| formula | space group | method | remark | result | experiment |
|---|---|---|---|---|---|
| PtLuSi | #62 | DFT-r2SCAN | - | hyperbolic bandwidth 0.00 eV; metric chroma (C*) 5; lightness index L* 72; CIE a* -2; b* 4; minimum principal-axis plasma energy ħω_p,min 3.51 eV | - |
| AuBaI3 | #8 | DFT-r2SCAN | - | ρ_calc 5.19 g/cm^3; signed distance to the hull of all other phases (positive above) 74 meV atom⁻¹; cohesive energy of the solid 3.06 eV atom⁻¹ | - |
| AgI | #63 | r²SCAN+rVV10, averaged at 300 K | - | average hole effective mass 0.55 m₀ | - |
| Tc4LaCaSi4 | #123 | DFT-r2SCAN | the magnetic order is undecided | magnetic moment 0.00 μB/atom | - |
| HgSi2O4 | R-3m | DFT-r2SCAN | - | electron effective mass for density of states calculations 2.16 m₀; lightest principal electron mass 0.39 m₀; energy separation to the next conduction band at the CBM 2.00 eV; hole DOS mass 1.07 m₀; minimum eigenvalue of the hole effective-mass tensor 0.71 m₀; mh* along the heaviest direction 3.50 m₀ | - |
| Sn2InF5 | #2 | r²SCAN with independent particles and HSE06's gap, at 589 nm | - | birefringence at 589 nm (if below the direct band gap) 0.162; refractive index at 589 nm (for photon energies below the direct gap) 1.98 | - |
| AlAsO4 | I-4 | r²SCAN, of the electrons alone, at long wavelengths | - | refractive index 1.514; refractive index anisotropy (Δn) 0.008 | AlAsO4 (trigonal, P3121): refractive index = 1.596 (at 589.6 nm) |
| Ni2FeP2 | #115 | DFT-r2SCAN | - | volume per atom 11.7 A^3/atom | - |